Calculated properties

crystal	symmetry	system	method	remark	result
a-InGaO (In:Ga = 1:1)	-	nearest metal to an H on metal at an O vacancy holding one H (charge -1; with two electrons trapped on metals)	LAK ΔSCF on r2SCAN geometries	not checked against measurements; a learned potential made the glass; some sites may ionize in a larger cell; some sites aren't minima in HSE06; some sites include a lasting rearrangement of the glass; most sites are probably less stable than at charge +1	dispersion (1 s.d.) of gallium 2p core-level shifts among the 18 such sites occupied by gallium 0.33 eV
OH-terminated bixbyite Y2O3(111) with a bridging OH density of 3.1 nm⁻²	-	O atom (in C5HF6O2; bonded to C, and to Y of the surface; one of 2 alike) of reacted hexafluoroacetylacetone (enol) (split into C5HF6O2 (on Y) and H (on O)), coverage 0.52 per nm²	PBEsol ΔSCF on r2SCAN+rVV10 geometries	its lab check passed, but had no case like this; other products may be lower; less sure, as electrons probably drifted into a level that the hole pulls down	binding energy E_b of the oxygen 1s level with respect to the vacuum level of the surface without adsorbates (calibrated to one measured line) 536.23 eV; O 1s core-level shift with respect to the substrate line 3.08 eV
reaction Cu(acac)2* + H* → Cu(acac)* + Hacac* on Al/Cu-terminated θ-CuAl2(101)	-	Hacac: acetylacetone (enol), acac: acetylacetonate	harmonic transition-state theory on rev-vdW-DF2	this method missed its lab check on barriers; the path may rise further; the barrier may be far too high, as the path may not begin at the reactant's lowest pose; only an estimate, as no saddle converged	lg(k_f/s⁻¹) at 200 °C, site-normalised, unit coverages -0.8; lg(k_f/s⁻¹) at 300 °C, site-normalised, unit coverages 1.6; lg(k_f/s⁻¹) at 400 °C, site-normalised, unit coverages 3.3; log10 of the reverse rate constant in s⁻¹ at 300 °C, per site at unit coverages 8.0
amorphous multicomponent oxide with In, Ga and Zn cations in a mole ratio of 1:2:1	-	O atom (of a hydroxyl; neighbours Ga at 1.87 Å (which has 4 O), Ga at 1.89 Å (5 O); H at 1.016 Å; 1.02 Å from the defect) at interstitial H (charge +1; as a hydroxyl; nearest metals Ga at 2.3 Å, Ga at 2.6 Å, In at 2.7 Å, Ga at 2.8 Å and In at 3.0 Å)	HSE06 ΔSCF on r2SCAN geometries	a learned potential made the glass; without the cell's charged background, about 0.2 eV higher per unit of positive charge	E_B(O 1s) − ⟨E_B(O 1s, defect-free film)⟩ 1.30 eV
amorphous multicomponent oxide with In, Ga and Zn cations in a mole ratio of 2:1:3	-	O atom (neighbours Ga at 1.86 Å (which has 4 O), Zn at 1.99 Å (4 O), Zn at 2.09 Å (4 O), In at 2.18 Å (6 O)), defect-free, quenched sample 7, 1 eV broadening, energy scale calibrated to ZnO's measured peak	r2SCAN with half a core hole	such values missed their lab check; a learned potential made the glass	O K-edge onset energy (σ = 0.25 Mb) 532.68 eV; absorption-weighted mean photon energy ⟨E⟩ at the O K edge from 528 to 548 eV 538.58 eV; energy position of peak 1 of 2 in the O K-edge X-ray absorption near-edge structure 536.0 eV; O K-edge absorption peak energy (2nd of 2 peaks) 537.8 eV
tetragonal SrTiO3	I4/mcm	Au on Ti's site, net spin 1 μB at charge -2 and 0 μB at charge -3	HISS	one charge is never the lowest (negative U); one vibration describes it poorly; depends on the cell's size; may include a distortion of the host itself; such barriers missed their lab check, and real ones can be far lower	classical activation energy for electron capture at charge -2, from the CC diagram 0.36 eV; Marcus activation energy for electron capture by the defect in charge state -2 0.06 eV; E_b,p (classical, CC diagram, q = -3 before capture) 0.62 eV; nonradiative hole capture barrier in the Marcus approximation, charge state -3 before capture 0.14 eV
reaction CH3OH* → CH3* + OH* on Ru(10-15) precovered with 2.4 Me-amd per nm²	-	1.69 nm² cell, Me-amd: N,N'-dimethylacetamidinate	harmonic transition-state theory on r2SCAN+rVV10//rev-vdW-DF2	the same calculation in rev-vdW-DF2 missed its lab check on clean surfaces' barriers	log10 of the rate constant of the forward reaction in s⁻¹ at 200 °C -0.2; log10 of the rate constant of the forward reaction in s⁻¹ at 300 °C 2.2; log10 of the rate constant of the forward reaction in s⁻¹ at 400 °C 3.9; log10 of the reverse rate constant in s⁻¹ at 300 °C, per site at unit coverages -7.7; log10 of the unblocked reaction probability per gas-surface encounter at 300 °C (no blocking by the layer) -7.5
4H-SiC	P63mc	Sc on Si's site next to interstitial F, 4H polytype, charge -1, spin 1/2, on the quasi-cubic site of Si, about C1 symmetry, nucleus: Si with 4 C at 1.87 to 1.89 Å, 4.38 Å from the atom with the most spin	DD-PBE0 on HSE06 geometries	this charge is never the stable one	Voronoi spin population of the atom 0.018 electrons
polar o-phase (Pca21) HfO2 (111) film with 6 layers of metal ions and vacuum on both sides	-	polar axis c, with 1 × (OH⁻ added on the positive face and H⁺ added on the negative face), doped with 2 Gd for Hf and 1 O vacancy per 45 Å² cell, dopants in the middle layers	r2SCAN on r2SCAN+rVV10 geometries	not checked against measurements; the doped film is only metastable; sensitive to the arrangement of H; its sign can depend on which middle layer the dopants took	change in the vacuum level difference across the slab relative to the undoped slab (positively polarised face minus negatively polarised face) 0.04 eV
GaN (gallium(III) nitride)	-	Ca-Ca pair (Ca_Ga–Ca_Ga), in its lowest form at each charge	DD-r2SCAN	not checked against measurements	lowest eigenvalue of the elastic dipole tensor in charge state -1, with the Fermi level at the VBM (positive for lattice expansion) 22.9 eV; middle principal elastic dipole moment at charge -1, Fermi level at VBM (sign convention: positive expands the crystal) 31.9 eV; highest elastic dipole principal value for the defect with charge -1, Fermi level at the top of the valence band (expansion positive) 32.1 eV
the aqueous conversion of [Ba(OH)2(H2O)6] (dodecahedral, singlet) to [Ba(OH)2(H2O)5] (capped trigonal prismatic, singlet)	-	balanced by liquid water	ωB97M-V/SMD//B3LYP-D4 with 12 explicit outer waters and a learned potential's vibrations	not checked against measurements; unsure by about 10 kJ/mol	standard Gibbs energy change (ΔG°, 25 °C) 21.0 kJ mol⁻¹
amorphous HfO2 with 6.7 OH per nm²	-	Cl atom (bonded to Ge, and to Hf of the surface) of intact adsorbed GeCl4, coverage 0.84 per nm²	r2SCAN ΔSCF on r2SCAN+rVV10 geometries	not checked against measurements; one small patch, and a learned potential made the glass; at best metastable, as a reacted form is lower	Cl 2p3/2 binding energy minus that of Cl bonded to Ge in gaseous GeCl4 -3.43 eV; ΔBE_initial(Cl 2p3/2) vs. Cl bonded to Ge in GeCl4(g) -2.07 eV; core-hole screening part of the Cl 2p3/2 CLS relative to Cl bonded to Ge in an isolated GeCl4 molecule -1.36 eV
bare SnO2(110) in the rutile structure	-	ordered monolayer of the phosphonic acid C6H2F5O3P (R-PO(OH)2 → RPO3H* + H*, R = pentafluorophenyl, H* on a surface anion), 2.33 molecules per nm², 1 per cell	r2SCAN+rVV10 on rev-vdW-DF2 geometries	this kind of calculation missed its lab check; sensitive to the slab's thickness; such changes were mostly too negative; protons moved, so the layer isn't quite the equation's product	work function change upon coating (vacuum level shift, no band bending) -0.06 eV
polar orthorhombic (Pca21) ZrO2 with Ca on 3.12% of the cation sites and Nb on 6.25% of the cation sites	-	stress-free, one quasi-random Zr29Nb2CaO64 cell, uniform polarization reversal with the polar and spacer layers swapping roles	HSE06 on r2SCAN+rVV10 geometries	not checked against measurements; the band's highest image may be no saddle; may be too low, as this method's own top may lie elsewhere; another path to the same state is lower	energy barrier to polarisation reversal, ΔE_b 33.1 meV per formula unit
NiCl2 + SiH2Cl2 → Ni(SiHCl2)Cl + HCl (silylation, gas phase)	-	-	ωB97X-D3(BJ)	an atom bridges the metal and another atom in the product	new Ni–Si bond length in the first product 2.07 Å; Mayer bond order of the new Ni-Si bond in the first product 1.06; Hirshfeld stockholder charge on the first product's nickel atom 0.04 e
amorphous Al2O3 with a surface OH density of 7.2 nm⁻²	-	O atom (bonded to C and Hf; O-C 1.43 Å, O-Hf 1.97 Å; one of 2 alike) of intact adsorbed Hf(OtBu)4, coverage 0.45 per nm²	HSE06 ΔSCF on r2SCAN+rVV10 geometries	its lab check passed, but had no case like this; one small patch, and a learned potential made the glass; the surface is metastable, as it has a lower form; partly dissociated, with a bond stretched by over 18%; a bond of the surface opens	binding energy E_b of the oxygen 1s level with respect to the vacuum level of the surface without adsorbates (calibrated to one measured line) 535.40 eV; O 1s core-level shift with respect to the substrate line -0.59 eV
(0001) surface of AlN with 3/4 of the first-layer aluminum atoms bonded to OH and 1/4 to H2O	-	etch step *Al + *OH + HCl(g) → *Al-Cl + H2O(g) (HCl turning OH into H2O), 1.00 nm² cell	r2SCAN+rVV10	not checked against measurements; a higher saddle may lie on the way; includes a rearrangement after desorption; other bonds change too; the polar slab has an unscreened field; the saddle covers only a later part of the step; the saddle may be that of another motion; the surface is metastable, as it has a lower form	overall energy barrier (largest increase from any state to a subsequent one, including desorption) 0.59 eV
short-circuited Al(001)/PbZr0.5Ti0.5O3(001)/Al(001) capacitor with a tetragonal P4mm film	-	16 cation planes thick, ending in (Zr,Ti)O2 below and PbO above, ordered alloy, fcc Al strained to fit the film, abrupt single-domain model	PBEsol with a finer k-mesh on r2SCAN+rVV10 geometries	not checked against measurements; an electrode reconstructed	energy of the up-polarized state relative to the down-polarized state -0.92 J/m^2
α-cristobalite SiO2(101) with 4.9 single silanols per nm²	-	band of the antisymmetric C-H stretch of CH3 bonded to O (4 modes per cell) at the reacting site after the step O-Hf(OMe)3* + H2O → O-Hf(OH)(OMe)2* + MeOH (earlier: Hf(OMe)4 monomer binds at O-H and loses OMe as MeOH), 1.6 nm² cell	DFT-PBEsol	the product may have lower forms	mean bond distance of the stretching bonds 1.106 Å
a-InGaO (In:Ga = 1:2)	-	O atom (bonded to 4 In; to 3 In without the defect; 3.57 Å from the defect) at interstitial H (charge -1; as a hydroxyl; nearest metals Ga at 2.3 Å, In at 2.5 Å, In at 2.5 Å, In at 2.8 Å and Ga at 3.1 Å)	DFT-r2SCAN	such values missed their lab check; a learned potential made the glass; metals trap two of the electrons, and in HSE06 such forms are almost never as stable as charge +1; includes a lasting rearrangement of the glass	¹⁷O QCC (C_Q) 1.99 MHz; electric-field-gradient (EFG) asymmetry η 0.68
the reaction HI* → H* + I* on Ir(111) precovered with 2.9 PF3 per nm²	-	1.03 nm² cell	rev-vdW-DF2	this method missed its lab check on clean surfaces' barriers; any barrier to entering the layer is left out; the saddle is mainly another motion than the bond's breaking	apparent activation energy relative to the gas-phase reactant -0.67 eV
aqueous-phase scission of the aluminum–nitrogen bond in AlCl2(H2O)-NHAl(OH)2(H2O) (a molecular model for AlN) by HF	-	3 further explicit waters, etchant at 1 mol/L, a path on which the metal first binds the new group	ωB97M-V/C-PCM//B3LYP-D4	this method missed its lab check; includes the metal's uptake of water; the metal may hold too few waters; forms with a further bridge, which can be much lower, were left out	G(reactant complex) − G(separated reactants) at 25 °C -30.7 kJ mol⁻¹; Gibbs free energy difference ΔG at 25 °C of transition state 1 (Al-F formation accompanied by H transfer) with respect to the sum of the isolated reactants 14.2 kJ mol⁻¹; ΔG of the intermediate vs. separated reactants (bond intact, new ligand other than H2O on the metal, 25 °C) -58.1 kJ mol⁻¹; ΔG of TS2 vs. separated reactants (Al–N cleavage, 25 °C) -0.4 kJ mol⁻¹; Gibbs free energy of the product complex relative to the separated reactants at 25 °C -118.5 kJ mol⁻¹
180° domain wall on (110) in polar orthorhombic (Pca21) Hf0.75Zr0.25O2	-	with the tetragonal pattern reversed and the polar layers in register, cations ordered with one Zr in each 12-atom cell	HSE06 on r2SCAN+rVV10 geometries	not checked against measurements	DW energy 204.1 mJ/m²; activation energy for concerted one-step motion of the full wall with oxygen crossing the cation plane 57.6 mJ/m²
neutral In–As bond hydrolysis in In(OH)2(H2O)–AsH2 (InAs cluster model) in water	-	1 further explicit water, in pure water, hydrolysis	ωB97M-V/SMD//B3LYP-D4	this method missed its lab check; the change with temperature is unreliable; the metal has fewer neighbors than in many solids, so may react far more easily than its film; the metal may hold too few waters; ωB97M-V's barriers on metals are below measured ones	maximum Gibbs energy rise from the reactants or any minimum to a later transition state at 80 °C 113.1 kJ mol⁻¹; per-bond log10 TST rate (rate in s⁻¹) in water alone at T = 80 °C -3.9; maximum Gibbs energy rise from the reactants or any minimum to a later transition state at 160 °C 125.3 kJ mol⁻¹; per-bond log10 TST rate (rate in s⁻¹) in water alone at T = 160 °C -2.2
initially clean Si(100)-p(2×2) with buckled dimers after adsorption of 3.4 S atoms per nm²	-	removal of one surface atom as Si(g), 1.18 nm² cell	HSE06//r2SCAN+rVV10	not checked against measurements; a rebuilt layer, which a real surface needn't reach; an upper bound	ΔE_removal at the most favorable site found, with any ligands drawn from the surface 5.98 eV
Ge(111) covered by 1 ML F (one per top Ge atom)	-	etch step (*Ge)3GeF + H2O(g) + H2O(g) → (*Ge)3Ge(OH) + HF(g) + H2O(g) (H2O replacing F, with a second H2O as the proton's relay), 1.25 nm² cell	HSE06-D3(BJ)//r2SCAN+rVV10	r2SCAN+rVV10 missed its lab check on barriers	activation energy from the adsorbed state 0.20 eV; transition-state energy relative to the separated reactants -0.83 eV; transition-state energy relative to the adsorbed products 0.14 eV; overall barrier including desorption (largest rise from any state to a later one) 1.13 eV
adsorbed CH4 on the Si-terminated (111) surface of C54-phase TiSi2 at a CH3 precoverage of 10.3 nm⁻²	-	1.36 nm² cell	rev-vdW-DF2	this method missed its lab check on clean surfaces; the surface itself rearranges; the layer rearranges into a lower form than its reference; the layer has a lower arrangement that the search missed; may include a further rebuilding of the surface	adsorption energy, with more negative values meaning stronger binding -0.14 eV; adsorption energy relative to that on the clean surface (positive = destabilized) -0.01 eV
wet-etch step in which HF in water breaks the Ge-F bond of Ge(OH)3-F	-	3 further explicit waters, etchant at 1 mol/L, associative path	ωB97M-V/SMD//B3LYP-D4	this method missed its lab check; the change with temperature is unreliable	maximum Gibbs energy rise from the reactants or any minimum to a later transition state at 80 °C 36.2 kJ mol⁻¹; log10 k (Eyring, per bond, k in s⁻¹, 80 °C, 1 M etchant) 7.5
the reaction (CH3)2NNH2* → N(CH3)2* + NH2* on Rh(111) precovered with 1.3 hfac per nm²	-	1.57 nm² cell, hfac: hexafluoroacetylacetonate	harmonic transition-state theory on rev-vdW-DF2	this method missed its lab check on clean surfaces' barriers; any barrier to entering the layer is left out; may be too fast, as any rise to the separated fragments isn't counted	log10 of the unblocked reaction probability per gas-surface encounter at 300 °C (no blocking by the layer) 0.0
polar orthorhombic (Pca21) ZrO2 with Be on 3.12% of the cation sites and compensating vacancies on 1.56% of the O sites	-	clamped to the polar phase's (111) plane at -2% biaxial strain, in its own lowest orientation, one quasi-random Zr31BeO63 cell	DFT (LDA)	not checked against measurements	shortest lattice parameter of the pseudocubic cell 4.978 Å; intermediate-length cell edge in the pseudocubic setting 4.995 Å; long-axis lattice parameter of the pseudocubic cell 5.171 Å
SiHI2 adsorbed on Co/Si-terminated CoSi(100) precovered with 2.6 acac per nm²	-	1.56 nm² cell, acac: acetylacetonate	optB88-vdW//rev-vdW-DF2	the same calculation in rev-vdW-DF2 missed its lab check on clean surfaces; the clean surface's cell may differ in width	adsorption energy relative to that on the clean surface (positive = destabilized) 0.96 eV
beta-Si3N4	P63/m	O on N's site next to interstitial H, on the N site with 3 Si neighbours at a mean 1.74 Å, net spin 1 μB at charge -1 and 0 μB at charge -2, in a metastable form at charge -1	DD-r2SCAN	one charge is never the lowest (negative U); it has rearranged away from the named sites; the pair isn't bound at some charges; such values missed their lab check	Franck–Condon shift d_FC in charge state -1, from the geometry of charge state -2 1.96 eV; Franck–Condon shift d_FC in charge state -2, from the geometry of charge state -1 2.08 eV